Computed values

Crystal & Space group & System & Functional & Quadrupole coupling eQVzz/h of ⁶⁹Ga [MHz] & Net spin on the atom (in its Voronoi cell) [electrons] \\
\hline
β-gallia & #12 & pair made of a carbon dopant on an oxygen site and a zinc dopant on a gallium site, charge 0, spin 1/2, on the Ga site with 4 O at a mean 1.84 Å and the O site with 3 Ga at a mean 1.87 Å, about C1 symmetry, nucleus: Ga with 4 O at 1.81 to 2.00 Å, 2.85 Å from the atom with the most spin & DD-PBE0 on HSE06 geometries & 45.8 & 0.003 \\